DFT results

At the PBE0-D3(BJ) level, gaseous Hf(NHiPr)(NMe2)3 shows a smallest Hf-N interatomic distance, central atom to ligand of 2.033 Å, a r_max(Hf–N), central atom to ligand of 2.048 Å, a central Hf atomic charge from intrinsic atomic orbitals of 1.37 e and a Bader charge of the central Hf atom of 2.45 e.
At the ωB97M-V//PBE0-D3(BJ) level, the gas-phase reaction Hf(vinyl)4 → Hf(vinyl)3 + vinyl (remark: not checked against measurements) shows a ΔH_diss(298 K) of the bond of 352.9 kJ mol⁻¹, a Gibbs free energy of reaction at 298 K and 1 bar of 305 kJ mol⁻¹, a Gibbs free energy of reaction at 500 K and 1 bar of 269 kJ mol⁻¹ and a Gibbs free energy of reaction at 700 K and 1 bar of 232 kJ mol⁻¹.
At the PBEsol on rescaled r2SCAN geometries level, a free-standing 0.65 nm diameter [10-10] nanowire of WC (space group P-6m2) (16 atoms per repeat, as W8C8, 300 K, current along the wire) (remark: not checked against measurements; functionals differ widely on its moments; gapped, so only thermal carriers conduct and the value is very unsure) shows a G_ball of 0.0242 G₀, a conductance per unit cross-section in the ballistic limit of 0.0057 ×10¹⁵ S/m², a ballistic G/A as a fraction of the bulk value of 0.0189 and an electrical conductivity normalized to the bulk value for the same constant relaxation time of 0.0056.
According to RPBE//rev-vdW-DF2, the surface reaction SiCl* + H* → HCl* + Si* on the Si-terminated Mo3Si(110) surface (remark: not checked against measurements) has a surface reaction energy ΔE, each adsorbate in its own cell of 0.84 eV.
At the B2GP-PLYP-D3(BJ)//ωB97X-D3(BJ) level, gaseous SiO (name: silicon monoxide) shows a VIE of 11.63 eV and an adiabatic ionization energy (AIE) of 11.62 eV.
According to DFT-r2SCAN, interstitial H next to interstitial N in monoclinic HfO2 (space group P21/c) (in its lowest form at each charge) (remark: not checked against measurements) has an algebraically smallest eigenvalue of Pij, the elastic dipole tensor, in the 0 charge state (positive if the crystal expands) of 0.3 eV, an intermediate principal elastic dipole component, charge 0 (sign convention: positive = expansive) of 4.8 eV and a highest principal component of the elastic dipole tensor, P_max (charge state 0, positive for expansion of the host) of 10.9 eV.
At the optB88-vdW on rev-vdW-DF2 geometries level, an ordered monolayer of the thiol C2H6S (R-SH → RS* + ½ H2, R = ethyl) on bare Ag(111) (3.97 molecules per nm², 2 per cell) (remark: not checked against measurements; without the metal adatoms that real thiolates bind) shows a SAM formation energy per molecule vs the unfunctionalized surface and gas-phase precursor (negative if exothermic) of -0.86 eV.
According to DFT-HSE06, the Ti_Al defect in wurtzite AlN (in its lowest form at each charge) (remark: not checked against measurements) has a defect level E(0/-1) − Ev, hydrostatic strain with ΔV/V₀ = -1.5% of 4.983 eV, a defect level E(0/-1) − Ev, hydrostatic strain with ΔV/V₀ = +1.5% of 4.883 eV, an ε(0/-1) − E_VBM at -2% biaxial (001) strain of 5.263 eV, an ε(0/-1) − E_VBM at +2% biaxial (001) strain of 4.595 eV, an ε(0/-1) − E_VBM for the lowest-energy orientation under [100] uniaxial stress at -1% strain of 5.009 eV and an ε(0/-1) − E_VBM for the lowest-energy orientation under [100] uniaxial stress at +1% strain of 4.879 eV.
At the r2SCAN-D4/SMD//B3LYP-D4 with no outer waters level, the aqueous conversion of [Co(C6H4O2)2]²⁻ (distorted tetrahedral, quartet, ligand bound by 4 phenolic O) to [Co(C6H4O2)(C6H5O2)(OH)]²⁻ (tetrahedral, quartet, ligand bound by 3 phenolic O, protonated at phenolic O) (balanced by liquid water; ligand, in any protonation state: catecholate) (remark: not checked against measurements) shows a standard-state Gibbs free energy change (25 °C) of 19.3 kJ mol⁻¹.
According to transition-state theory on rev-vdW-DF2//r2SCAN+rVV10, the reaction Ru(tmm)(CO)3 → C7H5O3Ru* + H* (by C-H scission; Ru(tmm)(CO)3 = tricarbonyl(trimethylenemethane)ruthenium) at a full inhibitor layer of pentanenitrile (bound by BuCN → C5H8N* + ½ H2; 2.5 per nm²), less one molecule per cell, on Ru(0001) (clean surface) (1.57 nm² cell, gas at 10 Pa) (remark: not checked against measurements; with estimated vibrations) has an Arrhenius activation energy of the reaction from the adsorbed state at 250 °C of 0.45 eV, a log10 of the surface reaction rate constant relative to the adsorbed state, k in s⁻¹, T = 250 °C of 8.8, a log10(k_−1/s⁻¹) for the reverse step at 250 °C of 8.8 and a decadic logarithm of the reaction probability per incident molecule at 250 °C of 0.0.
According to r2SCAN+rVV10//rev-vdW-DF2, the reaction CH2C* → CH2* + C* on Mo(110) (remark: not checked against measurements) has a surface reaction energy ΔE, each adsorbate in its own cell of -0.28 eV.
At the transition-state theory with Eckart tunneling on ωB97M-V//ωB97X-D3(BJ) level, gas-phase ligand exchange between GeCl4 and AlH3 to form GeHCl3 and AlH2Cl (remark: not checked against measurements; part of the path wasn't followed, so the barrier may be higher; overstated, as the saddle lies below the reactants) shows a log10 of the per-collision reaction probability at 100 °C in the high-pressure limit of -3.0, a log10 of the per-collision reaction probability at 200 °C in the high-pressure limit of -3.2, a log10 of the per-collision reaction probability at 300 °C in the high-pressure limit of -3.3 and a log10 of the per-collision reaction probability at 400 °C in the high-pressure limit of -3.4.
At the HSE06 ΔSCF on r2SCAN geometries level, the N_O defect in rock-salt MgO (charge -1, atom: O with 6 Mg at 2.06 to 2.14 Å, 3.0 Å from the defect) (remark: such values missed their lab check) shows an O 1s core-electron binding energy shift (ΔCEBE) relative to the pristine lattice of -0.54 eV.
According to HSE06 (relaxed in HSE06), missing oxygen atom in amorphous In-Ga-Zn oxide with In, Ga and Zn in the atomic ratio 2:3:1 (mean over sites) (remark: a learned potential made the glass; not checked against measurements) has a lowest vacancy hopping barrier for a single hop in the +2 charge state of 0.66 eV.
According to rev-vdW-DF2, an ordered monolayer of the sulfonic acid C10H5F17O3S (R-SO3H → RSO3* + H*, R = 1H,1H,2H,2H-perfluorodecyl, H* on a surface anion) on pristine (0001) face of the α polymorph of Al2O3 (2.04 molecules per nm², 2 per cell) (remark: this kind of calculation missed its lab check; a surface atom has sunk, which raises the work function, and another form may be as low) has a monolayer thickness d between the uppermost atoms of the uncoated substrate and of the molecules, neglecting H of 10.2 Å.
According to transition-state theory on RPBE//r2SCAN+rVV10, the etch step (*O)SiF3 + H2O(g) → *OH + SiF3(OH)(g) (H2O breaking the last Si-O back bond; once the site has reacted with 2 HF) on amorphous SiO2 with an OH coverage of 4.1 nm⁻² (at a site where one Si atom starts bonded to F at 1.56, F at 1.57, F at 1.57, O at 1.60 Å, 1.45 nm² cell) (remark: r2SCAN+rVV10 missed its lab check on barriers; one patch of a glass that a learned potential made; one site of one small amorphous model; the surface is metastable, as it has a lower form) has a log10(rate/s⁻¹) per free site, from the gas at 1 Torr and 25 °C of -17.6, a log10(rate/s⁻¹) per free site, from the gas at 1 Torr and 250 °C of -9.6 and a log10(rate/s⁻¹) per free site, from the gas at 1 Torr and 600 °C of -5.3.
At the PBE0-D3(BJ)/SMD//B3LYP-D4 level, the aqueous cleavage of the B-O bond of [B(OH)F2-OSiH3]⁻ (a cluster model of borosilicate glass) by acid hydrolysis with H3O⁺ (3 further explicit waters, etchant at 1 mol/L, dissociative path) (remark: this method missed its lab check; rough, as its top isn't a saddle) shows an effective activation Gibbs energy at 25 °C (maximum rise above the lowest preceding minimum, reactants included) of 53.1 kJ mol⁻¹ and a base-10 logarithm of the per-bond Eyring rate in s⁻¹ at 25 °C and an etchant concentration of 1 mol L⁻¹ of 3.5.
At the r2SCAN on r2SCAN+rVV10 geometries level, As-doped 2H-MoS2 (P63/mmc, 6.25% of S sites substituted, 2.3×10²¹ cm⁻³) (bulk layered crystal, periodic array of neutral dopants, at the undoped r2SCAN+rVV10 lattice, no spin-orbit coupling) (remark: not checked against measurements) shows an energy of the VBM above the Fermi level for the undoped host at the same hole concentration, assuming rigid bands of 0.709 eV and an electronic density of states at EF from the undoped band structure, held rigid with the same number of valence band holes of 8.5e+21 per eV per cm³.
According to r2SCAN+rVV10, m-ZrO2 (space group P21/c) with substitutional Y at 3.12% and Ga at 3.12% of cation sites plus charge-compensating vacancies at 1.56% of O sites (stress-free, one quasi-random Zr30YGaO63 cell) (remark: not checked against measurements) has a smallest pseudocubic lattice constant of 5.140 Å, a length of the middle pseudocubic axis of 5.220 Å and a long-axis lattice parameter of the pseudocubic cell of 5.305 Å.
According to PBE0-D3(BJ), the gas-phase reaction PH2(iPr) → PH3 + propene (remark: not checked against measurements) has an enthalpy of activation, ΔH‡, at T = 298 K for one step of 271.3 kJ mol⁻¹ and a single-step entropy of activation, ΔS‡, at 298 K and 1 bar of 3 J/(mol K).
At the ωB97X-D3(BJ) level, the product complex for MoO2Br2 + Si(NH2)3 → MoO2Br + SiBr(NH2)3 in the gas phase (doublet; second reactant: a molecular model of a K centre, which is a threefold Si with an unpaired electron; surface modeled: silicon nitride) shows an entropy change from the isolated reactants at 298 K and 1 bar of -178.2 J/(mol K), an internuclear distance R(Mo–N) of the additional bond between the two reactant fragments of 2.16 Å, a Mayer bond order of the extra molybdenum–nitrogen bond connecting the two reactant fragments of 0.55, a Σq_Hirshfeld (atoms of reactant 1) of -0.43 e and a net spin population on the first reactant fragment of 0.95.
At the r2SCAN+rVV10 level, Sn-doped tetragonal Hf0.5Zr0.5O2 (P42/nmc) with 6.25% of the cation sites substituted (clamped to the polar phase's (001) plane at 0% biaxial strain, in its own lowest orientation, one quasi-random Hf15Zr15Sn2O64 cell) shows a ⟨Z*⟩ of Sn of 4.39 e, a ⟨Z*⟩ of Hf of 5.28 e, a ⟨Z*⟩ of Zr of 5.37 e and a ⟨Z*⟩ of O of -2.63 e.
At the rev-vdW-DF2//r2SCAN+rVV10 level, the reaction O-H* + Zr(NMe2)4 → O-Zr(NMe2)3* + HNMe2 (first ligand exchange) on OH-covered wurtzite ZnO(0001) with 5.6 bridging OH groups per nm² (1.08 nm² cell) (remark: not checked against measurements; other bonds change too; the polar slab has an unscreened field) shows a net reaction energy including product desorption, from separated reactants to separated products of -2.69 eV, a reaction energy to the adsorbed product state, referenced to the separated reactants, before desorption of -3.04 eV and an E_des of the gaseous product of 0.35 eV.
At the PBE0-D3(BJ)/SMD//B3LYP-D4 with 12 explicit outer waters level, the acid dissociation equilibrium [Ru(NH3)4(H2O)2]³⁺ ⇌ [Ru(NH3)4(OH)(H2O)]²⁺ + H⁺ in water (remark: the same calculation in ωB97M-V/SMD missed its lab check; the method's mean absolute error on like measurements is 2.2 log units) shows a −log₁₀ Ka (T = 25 °C) of 2.3.